First-principles data

crystal  symmetry  case  theory  bulk modulus [GPa]
CuInSeS  P-4  2 + 2 superlattice  SevenNet-0 (machine-learned potential)  53